First-principles data

Crystal, Space group, System, Functional, Remark, Result
bare (101̄0) surface of wurtzite ZnO, -, "ligand transfer O* + PF5 → O-PF4* + F*, which hands F to a top Zn atom (originally bonded to 3 O), 1.34 nm² supercell", rev-vdW-DF2//r2SCAN+rVV10, not checked against measurements, "adsorption energy E_ads prior to reaction, with negative values for exothermic adsorption -1.59 eV; ΔE_rxn (separated reactants → product) -1.56 eV"
silicon substituted for carbon near the interface of SiO₂ with the (11̄00) face of 4H-SiC, -, "4-fold Si-coordinated site in 4H-SiC, 0.7 Å away from interface 1", HSE06, one site in one model; includes a wider rearrangement of the stack; a charge may be bound only by the small cell; this method missed its lab check; includes rebonding, "Franck–Condon level for +1 → 0 above the valence band top of 4H-SiC 1.80 eV; relaxation energy after the vertical transition from charge +1 to 0 1.10 eV; Franck–Condon level for 0 → +1 above the valence band top of 4H-SiC 0.10 eV; relaxation energy after the vertical transition from charge 0 to +1 0.59 eV; total mass-weighted displacement, +1/0 2.8 amu^½ Å"
interstitial oxygen near the interface between amorphous ZrO₂ and the underlying amorphous Al₂O₃, -, "5.3 Å from interface 1 on the a-ZrO₂ side, q = +2: 1 O + 2 Zr neighbours, q = -2: 3 Zr neighbours", r2SCAN, one site in one model; a metastable level in HSE06; the glass itself may hold the carrier; not converged with the cell's size; its depth differs with its charge; the same calculation in HSE06 missed its lab check, (-1/-2) charge transition level above the VBM of amorphous ZrO₂ 0.30 eV
Pca2_1 ZrO₂(111) ferroelectric capacitor with Cr(111) electrodes under short-circuit boundary conditions, -, "t = 6 cation planes, Cr (bcc) strained to film, abrupt, single-domain, P relative to Fm-3m fluorite", PBEsol on r2SCAN+rVV10 geometries, the same calculation in r2SCAN+rVV10 missed its lab check; the electrode is strained by up to 6.5%; an electrode reconstructed; sensitive to spin; includes any change in the interface's bonding, switching-induced shift of the electron injection barrier (P away from minus toward the electrode) -0.33 eV
β-Si₃N₄(0001) with NH₂ and NH coverages of 6.0 and 6.0 nm⁻², -, "band of the Si-N stretch of NH2 bonded to Si (mixed with the motion of the slab's own bonds; 7 modes per cell) at the reacting site before the step N-H* + MoF6 → N-MoF5* + HF, 1.5 nm² surface cell", PBEsol, "other bonds also changed, which the equation doesn't show", average length of the stretching bonds 1.732 Å
atomic H on the Si-terminated hexagonal MoSi2(10-11) surface, -, "H at its most stable site, 1.4 atoms/nm²", rev-vdW-DF2, this method missed its lab check on pure metals, "ΔE_H = E(H*) − E(*) − ½ E(H₂, gas) -0.44 eV"
SiO₂-on-GaN heterostructure with (11̄00) substrate orientation, -, Si atom (bonded to 3 O at 1.59 to 1.85 Å and 1 Ga at 2.51 Å; 1.8 Å from the defect's centre; 0.9 Å into the amorphous SiO2 from the interface) at an N vacancy (charge +1; 0.6 Å into the GaN from the interface) in a stack, HSE06, one small model of the interface; atoms move off their sites, IAO atomic charge of silicon in the electronic ground state 1.33 e
reaction Ti(CH3CH(CH3)O)4* → Ti(CH3CH(CH3)O)3(CH3C(CH3)O)* + H* on Si-terminated C54-TiSi2(111) precovered with 17.6 Ti per nm², -, supercell area of 1.82 nm², RPBE//rev-vdW-DF2, "an adsorbed state may be short-lived; the surface itself rearranges; only an estimate, as no saddle converged", forward activation barrier from the adsorbed reactant 0.51 eV
monoclinic zirconium dioxide, "P2₁/c, no. 14", "Ta_Zr–Sc_Zr, charge -1, spin 1/2, about C1 symmetry, nucleus: Ta with 7 O at 2.02 to 2.24 Å, part of the defect and with the most spin", DD-PBE0 on HSE06 geometries, "transition-metal guests' couplings missed their lab check; much of the isotropic part may be the PAW potential's error; the PAW potential made test molecules' isotropic parts too large; the orbital term is left out, and may be large; the isotropic part lacks core polarization", Fermi contact term of the ¹⁸¹Ta hyperfine coupling -496 MHz
"bare cubic TaN(100), distorted", -, "surface Ta atom (bonded to 5 N, and to O of the adsorbate; 0.4 Å below the adsorbate-free surface's top heavy atom; one of 2 alike) beside intact adsorbed O3, coverage 0.65 per nm²", r2SCAN on r2SCAN+rVV10 geometries, "the thin slab distorts; the surface is metastable, as it has a lower form; at best metastable, as a reacted form is lower", Bader effective charge of tantalum in the ground state 2.04 e; Bader charge of Ta with the core hole (hole charge included) 1.58 e
a free-standing (001) film of 2 cation layers cut from α-PbO2-type (Pbcn) SnO2, -, "indexed on a 4.7 × 5.7 × 5.2 Å cell, bare", PBEsol on r2SCAN+rVV10 geometries, "not checked against measurements; the film left that phase as it relaxed, and what it became depends on the search", "slab energy in excess of the bulk crystal divided by the total area of both surfaces 1.393 J m⁻²; E − E_bulk(rutile, P42/mnm) 1219.3 meV per cation; vacuum-level difference ΔE_vac between the two sides (absolute value) 0.00 eV"
β-Ga2O3, C2/m, "Fe on Ga's site, charge -1, spin 2, on the Ga site with 6 O at a mean 2.00 Å, about Cs symmetry, nucleus: Ga with 4 O at 1.80 to 1.88 Å, 3.28 Å from the atom with the most spin, mean of 2 alike", DD-PBE0 on HSE06 geometries, "rough, as it's sensitive to the k-mesh; the isotropic part lacks core polarization", ⁶⁹Ga isotropic hyperfine coupling 2.05 MHz; ⁶⁹Ga anisotropic hyperfine parameter b (A∥ = a + 2b) 0.46 MHz
(0001) surface of 4H-SiC with every top-layer Si capped by a single H, -, "recoil ejection of SiH from the surface, kick 25° from the outward normal at a random open azimuth to the group SiH as a whole, which has 3 Si-C bonds to the surface and whose Si lies 1.49 Å below the highest atom, 0.98 nm² cell at 0 K, one trajectory after a recoil of 14.91 eV", r2SCAN molecular dynamics, -, potential energy change at 83.75 fs 10.76 eV; potential energy change at 103.76 fs 10.92 eV
the reaction MoO2F2* → MoO2F* + F* on Mo(110) precovered with 10.7 NH per nm², -, 1.12 nm² cell, rev-vdW-DF2, "this method missed its lab check on clean surfaces' barriers; the barrier may be too high, as the path starts above the reactants' lowest state; the layer rearranges into a higher form than its reference, and a lower one may exist", "transition-state level on the energy profile, with the gas-phase reactant as zero -1.77 eV; transition-state destabilisation relative to the clean surface, both energies referenced to the gas (positive = less stable) 1.84 eV"
OH-terminated anatase TiO₂(001) (4.7 terminal OH nm⁻²), -, "C atom (in C5H9N2, which has no bond to the surface; bonded to 3 H and N; one of 2 alike) of reacted 1,3-dimethylimidazol-2-ylidene (turned into C5H9N2 (with H from the slab, with no bond to the surface)), adsorbed at a surface density of 0.78 × 10¹⁴ per cm²", HSE06 ΔSCF on r2SCAN+rVV10 geometries, not checked against measurements; the real surface's full reconstruction is left out; other products may be lower, core-level C 1s binding-energy shift (relative to C bonded to 3 H and N in gaseous IMe) 0.76 eV
rock-salt zirconium mononitride, -, Ta_Zr, PBEsol, not checked against measurements, "change in defect formation energy at -1.5% volumetric strain under hydrostatic deformation -81 meV; change in defect formation energy at +1.5% volumetric strain under hydrostatic deformation 79 meV; formation energy relative to the unstrained crystal at -2% biaxial strain in the (001) plane -182 meV; formation energy relative to the unstrained crystal at +2% biaxial strain in the (001) plane 164 meV; ΔE^f (σ ∥ [100], ε = -1%) -37 meV; ΔE^f (σ ∥ [100], ε = +1%) 35 meV"
reaction MoHCp2* → MoCp2* + H* on Si-terminated Mo5Si3(110), -, -, harmonic transition-state theory on r2SCAN+rVV10//rev-vdW-DF2, the same calculation in rev-vdW-DF2 missed its lab check on barriers, log10 of the forward rate constant in s⁻¹ at 200 °C 7.0; log10 of the forward rate constant in s⁻¹ at 300 °C 8.1; log10 of the forward rate constant in s⁻¹ at 400 °C 8.9; base-10 logarithm of the per-site reverse rate constant in s⁻¹ at 300 °C and unit coverages 2.9
α-cristobalite SiO₂(101) surface with 4.9 single silanol groups/nm², -, "reaction Sn-O-H* + LaCp3 → Sn-O-La(C5H5)2* + CpH (next cycle's ligand exchange; following O-H* + SnCl4 → O-SnCl3* + HCl and then O-SnCl3* + H2O → O-SnCl2(OH)* + HCl and then O-SnCl2(OH)* + H2O → O-SnCl(OH)2* + HCl and then O-SnCl(OH)2* + H2O → O-Sn(OH)3* + HCl; the grafted Sn is bonded to one O and one OH of the surface), cell area 1.63 nm²", transition-state theory on r2SCAN+rVV10, this method missed its lab check on barriers; the products lie above the transition state; the starting surface has a lower form, lg(k/s⁻¹) for passage over the barrier from the adsorbed state at 100 °C 2.9; lg(k/s⁻¹) for passage over the barrier from the adsorbed state at 200 °C 5.0; lg(k/s⁻¹) for passage over the barrier from the adsorbed state at 300 °C 6.3; lg(k/s⁻¹) for passage over the barrier from the adsorbed state at 400 °C 7.2
"Mo_Si in TiSi(210) (Si/Ti-terminated, site depth 0.7 Å)", -, "b shortest, a longest axis (b < c < a)", RPBE on rescaled rev-vdW-DF2 geometries, the same calculation in rev-vdW-DF2 missed its lab check on pure metals, "reaction energy ΔE for host + Mo(s) → Mo-substituted host + Si(s) 2.47 eV; solute segregation energy (zero at the corresponding site 5.0 Å deep, negative where this site is more stable) -0.25 eV"
reaction TiCpCl2* → TiCpCl* + Cl* on Si/Ti-terminated Ti5Si3(0001), -, -, rev-vdW-DF2, "this method missed its lab check; the program warned about an electronic state; an adsorbate's ring lies on the surface, and has nearly left its metal", forward activation barrier from the adsorbed reactant 0.41 eV
Bi₃SbTe₆, "R3̄m, no. 166", "Siᵢ, atomically ordered alloy", r2SCAN+rVV10, -, "shortest Si–Te bond length, q = +4 2.50 Å; shortest Si–Te bond length, q = +2 2.84 Å"
non-crystalline In-Zn oxide of metal composition In:Zn = 1:3, -, "O atom (bonded to 1 In and 3 Zn; 3.63 Å from the defect) at an O vacancy holding one H (charge -1; as H on metal; the missing O was bonded to 2 In and 1 Zn; nearest metals Zn at 1.9 Å, In at 2.1 Å, In at 2.2 Å, Zn at 2.6 Å and Zn at 2.9 Å)", HSE06 on r2SCAN geometries, "such values missed their lab check; a learned potential made the glass; it may ionize in a larger cell; metals trap two of the electrons, and in HSE06 such forms are almost never as stable as charge +1", nuclear quadrupole coupling constant C_Q of ¹⁷O 4.57 MHz
hafnium disulphide (HfS₂), "P3̄m1, no. 164", "1T, tensile strain along [101̄0] with all other stresses allowed to relax", HSE06 on r2SCAN+rVV10 geometries, the same calculation in r2SCAN+rVV10 missed its lab check; in r2SCAN+rVV10 an instability sets in before the peak, "σ_ideal in tension, estimated at r2SCAN+rVV10's strain of maximum stress 17.7 GPa"
Ru diffusion along the Rh Σ5(001) twist GB (fcc), -, -, RPBE, the same calculation in r2SCAN missed its lab check, energy of substitutional Ru relative to the lowest-energy Ru configuration there 0.00 eV; ΔE(Ru_Rh–V_Rh) vs. the lowest-energy Ru configuration there 1.22 eV; energy of the Ru interstitial/interstitialcy relative to the lowest-energy Ru configuration there 1.52 eV
"hexafluorobutadiene adsorbed on bare TiN(111), ending in Ti", -, "coverage 1.08 per nm², intact", r2SCAN+rVV10, "the slab's magnetism is unchecked; the slab's magnetism is probably much exaggerated; at best metastable, as a reacted form is lower in r2SCAN+rVV10", shortest F-Ti bond length between adsorbate and surface 2.32 Å; largest Δd(C-F) on adsorption 0.045 Å; maximum adsorption-induced C–C bond length change -0.012 Å
cubic boron arsenide, "F4̄3m, no. 216", "Re_B, at the chemical-potential limit giving the lowest formation energy, Δμ(Re) = -0.89 eV, Δμ(B) = -0.24 eV (elemental references)", r2SCAN with HSE06 band edges, not checked against measurements, "E_f(q = +2, E_F = E_VBM) 5.34 eV; E_f(q = +1, E_F = E_VBM) 4.74 eV; E_f(q = 0, E_F = E_VBM) 4.71 eV; E_f(q = -1, E_F = E_VBM) 6.57 eV; E_f(q = -2, E_F = E_VBM) 8.73 eV; ΔH_f (E_F = E_VBM + E_g/2) 4.71 eV"
"fluorinated bixbyite Y₂O₃(111), F areal density 3.1 × 10¹⁴ cm⁻²", -, "reaction Y* + 3 F* + 3 Si(CH3)3(OCH3)(g) → Y vacancy + Y(OCH3)3(g) + 3 SiF(CH3)3(g) at a top Y atom (originally bonded to 3 O and 3 F), 1.94 nm² supercell", r2SCAN+rVV10, this method missed its lab check on which materials etch, total reaction energy per atom removed 8.87 eV
the reaction Al(N(CH3)2)* + H* → Al* + HN(CH3)2* on Al/Cu-terminated η2-CuAl(001) (axes b < c < a), -, -, rev-vdW-DF2, "the saddle is only one stage's, and another may be higher; a lower path, on which other bonds change too, may exist; DFT didn't follow the whole path", "Al–N distance in the transition state, breaking bond 1.92 Å; r(N···H) of the newly forming bond in the transition structure 1.45 Å; ν‡ (magnitude of the imaginary frequency, fixed slab) 1258 1/cm; zero-point vibrational energy correction to the forward reaction barrier -0.05 eV"
adlayer of CH₂CHCH₂ on the Al termination of NiAl(100), -, supercell area of 1.0 nm², RPBE//rev-vdW-DF2, not checked against measurements, "ΔE_f per adsorbate at 1.0 nm^-2 vs. CH₄(g) and H₂(g), mean 2.30 eV; ΔE_f per adsorbate at 2.0 nm^-2 vs. CH₄(g) and H₂(g), mean 2.40 eV; ΔE_f per adsorbate at 3.0 nm^-2 vs. CH₄(g) and H₂(g), mean 2.50 eV; ΔE_f per adsorbate at 4.0 nm^-2 vs. CH₄(g) and H₂(g), mean 2.70 eV; ΔE_f per adsorbate at 5.0 nm^-2 vs. CH₄(g) and H₂(g), mean 3.13 eV; ΔE_f per adsorbate at 6.0 nm^-2 vs. CH₄(g) and H₂(g), mean 3.43 eV"
rutile germania, -, "V_O–V_O, charge +1, spin 1/2, about C2h symmetry, nucleus: O with 3 Ge at 1.87 to 1.92 Å, 4.45 Å from the atom with the most spin, mean of 2 alike", r2SCAN on HSE06 geometries, -, ¹⁷O C_Q 7.80 MHz; spin density integrated over the atom's Voronoi cell 0.003 electrons
"fluorinated monoclinic HfO2(-111), with 18.3 F per nm²", -, "etch step HBr(g) → Br (on 1 Hf) + H (on 1 O), with the surface's Hf-F and Hf-F formed, and O-Hf and Hf-F parted (HBr splitting its H-Br bond, starting over Hf and O), 1.31 nm² cell", rev-vdW-DF2//r2SCAN+rVV10, "not checked against measurements; a higher saddle may lie on the way; the saddle covers only a later part of the step; the saddle covers only part of the step; the surface is metastable, as it has a lower form", reverse reaction barrier -0.01 eV
amorphous In-Ga oxide (In:Ga = 3:1), -, "O atom (neighbours Ga at 1.93 Å (which has 4 O), In at 2.14 Å (4 O), Ga at 2.22 Å (5 O), In at 2.24 Å (5 O)), defect-free, quenched sample 7, 1 eV broadening, energy scale calibrated to ZnO's measured peak", r2SCAN with half a core hole, such values missed their lab check; a learned potential made the glass, O K-edge onset energy (σ = 0.25 Mb) 532.08 eV; spectral centroid E_c of the oxygen K-edge absorption in the range 528 to 548 eV 538.52 eV; photon energy of the 1st of 3 absorption maxima at the oxygen K edge 534.4 eV; energy of the 2nd of 3 peaks in the O K-edge XANES 537.0 eV; O K-edge XAS peak energy E_peak (3rd of 3) 539.9 eV